DFT results

| compound | space group | system | method | remark | result |
|---|---|---|---|---|---|
| AgAuCl4 | - | Mg(Ag) in a sheet, site fraction 1/6 | WC | - | vacuum work function 5.99 eV |
| Mg2PdBi | P4/mmm | neutral V(Pd), 32 atoms per supercell | r2SCAN meta-GGA | - | density of states N(E) averaged over approximately E_F ± 0.4 eV 0.332 states/eV per atom |
| MgMnIn4Se3S5 | Cm | - | PET-OMat-S (machine-learned potential) | - | ΔE_f -0.64 eV atom⁻¹ |
| CaNiGe | P4/nmm | (100)-oriented surface, thickness t = 10.3 Å | HISS | doubtful: it includes the strain energy of another functional's geometry | surface energy per unit area 0.92 J m-2 |
| InMnGaF6 | P312 | - | PBEsol+DMFT | - | largest lasting magnetic moment of any d shell in the paramagnetic regime 4.919 μ_B; max. d-shell μ_inst 4.927 μ_B |
| ordered MoSTe0.5Se0.5 | Imm2 | - | r2SCAN meta-GGA | - | density of states N(E) averaged over approximately E_F ± 0.4 eV 0.557 states/eV per atom |
| ordered BaSrSi0.5Ge0.5 | P-4m2 | - | RPA@r2SCAN | - | energy of mixing ΔE_mix (reference states: BaSrSi and BaSrGe, both in space group F-43m) -1.073 meV atom⁻¹ |
| Sc3Sn3Si2 | P-62m | - | HSE06 hybrid DFT | - | density of states N(E) averaged over approximately E_F ± 0.4 eV 0.435 states/eV per atom |
| YSeF | P63/mmc | (11-20) surface, 5.9 Å film | DFT (PBEsol) | - | surface energy per unit area 0.87 J m-2 |
| Li2CdSiO4 | Pmn21 | B(Si), site fraction 1/4 | r2SCAN meta-GGA | - | substitution energy 4.35 eV |
| BaAl2Ge2 | I4/mmm | Si substituting for Ge, 1 in 10 | DFT (PBEsol) | - | unit-cell edge length a 4.267 Å; unit-cell parameter c 12.40 Å; ⟨d⟩ from the doped site to its 4 NNs 2.553 Å; relative change in mean atomic volume -0.571 % |
| Y2Pt4InAl | P-3m1 | (10-10) surface, 3.8 Å film | DFT (PBEsol) | - | surface energy per unit area 1.91 J m-2 |
| Zr3Ta2C5 | C2/m | W(Ta), site fraction 1/6 | DFT (PBEsol) | - | substitution energy 1.54 eV |
| Ti6ZnGa | Pm-3 | Ge(Ga), site fraction 1/4 | r2SCAN meta-GGA | - | substitution energy -0.39 eV |
| FePt2Ni9 | P4/mmm | Ga substituting for Pt, 1 in 8 | r2SCAN+rVV10 | doubtful: it includes the strain energy of another functional's geometry | substitution energy -0.68 eV |
| TiNbCAs | P-3m1 | (11-20) surface, 6.5 Å film | DFT (PBEsol) | - | vacuum work function 4.17 eV |